Calculated properties

DFT-PBEsol gives a (11-20)-oriented surface of molybdenum phosphide (MoP) (P-6m2) (9.7 Å thick film) (remark: doubtful: it includes the strain energy of another functional's geometry) a γ_surf of 2.71 J m⁻². DFT-r2SCAN predicts that a (111)-oriented surface of AuCu3-type YIn3 (Pm-3m) (10.7 Å thick film) (remark: doubtful: it includes the strain energy of another functional's geometry) has a γ_surf of 0.76 J m⁻². DFT-PBEsol gives a (001)-oriented surface of lithium niobate (LiNbO3) (C2/c) (4.9 Å thick film) a γ_surf of 1.64 J m⁻². DFT-PBEsol predicts that a (001)-oriented surface of rocksalt magnesium sulfide (Fm-3m) (15.5 Å thick film) has a γ_surf of 0.50 J m⁻². PET-OMat-S (machine-learned potential) predicts that a (11-20)-oriented surface of La2CoNi (R3m) (6.0 Å thick film) (remark: doubtful: the cell's symmetry or starting geometry may have kept it from a lower structure) has a γ_surf of 0.87 J m⁻². MACE-MPA-0 (machine-learned potential) gives a (100)-oriented surface of FeCoB2 (I-4m2) (5.8 Å thick film) a γ_surf of 2.69 J m⁻². PET-OMat-S (machine-learned potential) gives a (11-20)-oriented surface of MnCoPb (P63/mmc) (4.5 Å thick film) a γ_surf of 0.48 J m⁻². DFT-r2SCAN gives a (010)-oriented surface of Ti2CuAl3 (Cm) (7.7 Å thick film) (remark: doubtful: it includes the strain energy of another functional's geometry) a γ_surf of 1.93 J m⁻². EAM (force field) gives a (100)-oriented surface of AgCu2Al3 (C2) (6.8 Å thick film) a γ_surf of 1.16 J m⁻². DFT-r2SCAN gives a (11-20)-oriented surface of Nb2WCN2 (P3m1) (4.4 Å thick film) (remark: doubtful: it includes the strain energy of another functional's geometry) a γ_surf of 3.34 J m⁻². PBE+D3 predicts that the (100) surface of Ga3N2As (I-4m2) (7.0 Å film) (remark: doubtful: it includes the strain energy of another functional's geometry) has a γ_surf of 0.93 J m⁻². MACE-MPA-0 (machine-learned potential) predicts that the (010) surface of La2GaAl2As (Imm2) (4.3 Å film) has a γ_surf of 0.85 J m⁻². DFT-PBEsol gives a (100)-oriented surface of calcium diazenide (CaN2) (I4/mmm) (5.3 Å thick film) a γ_surf of 0.67 J m⁻². DFT-PBE gives a (001)-oriented surface of PtPd2 (I4/mmm) (5.9 Å thick film) a γ_surf of 1.57 J m⁻². DFT-PBE gives the (110) surface of TiMnGa2 (Pmmm) (8.8 Å film) (remark: doubtful: it includes the strain energy of another functional's geometry) a γ_surf of 1.17 J m⁻². DFT-r2SCAN gives the (0001) surface of Cu3Sn (P63/mmc) (6.4 Å film) a γ_surf of 1.08 J m⁻².